{"formula": "AlSb", "case": "substitutional platinum impurity at the aluminum site, 1 out of 27", "xc": "DFT-PBEsol", "remark": "doubtful", "net spin moment of the cell [μB]": 0.164, "largest spin moment on one atom [μB]": 0.030}
{"formula": "monoclinic Mo2S5SeTi", "sg": "#8", "case": "sheet, 2 layers thick", "xc": "HSE06+D3(BJ)", "remark": "doubtful: this k-mesh is coarse for a metal", "ionization energy [eV]": 6.3}
{"formula": "monoclinic C6Nb5Ti(010) slab", "sg": "#12", "case": "9.4-Å-thick slab", "xc": "DFT-r2SCAN", "mean distance to the nearest neighbour [Å]": 2.155, "distance between the film's outermost nuclei [Å]": 7.821, "shortest distance between two atoms [Å]": 2.087}
{"formula": "monoclinic In9Rh2", "sg": "#14", "case": "substitutional platinum impurity at the rhodium site, 1 out of 8", "xc": "DFT-PBEsol", "density of states within about 0.4 eV of the Fermi level [states/eV per atom]": 0.349}
{"formula": "H2ZnSO5", "sg": "C2/c", "case": "neutral O vacancy (next to 1 H and 1 S), 36-atom cell", "xc": "DFT-HSE06", "mean outward shift of the defect site's first shell of neighbours [Å]": 0.065, "largest shift of a host atom [Å]": 0.379}
{"formula": "triclinic As7GaIn7P", "sg": "#1", "case": "neutral indium vacancy (site 3 of 7), supercell size: 32 atoms", "xc": "DFT-r2SCAN", "mean outward shift of the defect site's first shell of neighbours [Å]": -0.133, "largest shift of a host atom [Å]": 0.462}
{"formula": "Cu2GaBSe2S2", "sg": "Ama2", "xc": "DFT-r2SCAN", "volume [Å³/atom]": 18}
{"formula": "tetragonal CuF6K2Ni", "sg": "#139", "case": "substitutional lead impurity at the copper site, 1 out of 4", "xc": "DFT-PBEsol", "remark": "doubtful", "computed gap between filled and empty levels [eV]": 0.000}
{"formula": "CaYZn4", "sg": "Immm", "case": "(100) surface, 8.8 Å film", "xc": "DFT-PBEsol", "density of states within about 0.2 eV of the Fermi level [states/eV per atom]": 0.856}
{"formula": "tetragonal Pd14ScZn", "sg": "#123", "case": "neutral zinc antisite on the palladium site (site 3 of 5), 32-atom cell, chemical potentials of the pure elements", "xc": "DFT-r2SCAN", "defect formation energy [eV]": -1.2}
{"formula": "monoclinic AlGa3InSb5", "sg": "#8", "xc": "HISS+SOC", "computed band gap [eV]": 0.9}
{"formula": "hexagonal Cu2MgSr", "sg": "#194", "case": "neutral magnesium antisite on the copper site, 32-atom cell, chemical potentials of the pure elements", "xc": "DFT-PBEsol", "defect formation energy [eV]": 0.4}
{"formula": "As4Se3", "sg": "R-3m", "case": "S substituting for Se (6-fold site), 1 in 21", "xc": "HSE06+D3(BJ)", "computed gap between filled and empty levels [eV]": 0.019}
{"formula": "Br3RbV", "case": "(10-10) film, thickness ~13 Å, Na replacing the outermost Rb atoms", "xc": "DFT-PBEsol", "largest spin moment on one atom [μB]": 2.592}
{"formula": "orthorhombic In3La2MgZn4", "sg": "#21", "case": "substitutional mercury impurity at the indium site (4-fold site), 1 out of 9", "xc": "DFT-PBEsol", "substitution energy [eV]": 0.2}
{"formula": "cubic CuInPdTi(110) slab", "sg": "#216", "case": "8.9-Å-thick slab", "xc": "DFT-r2SCAN", "surface energy [J/m2]": 1.6}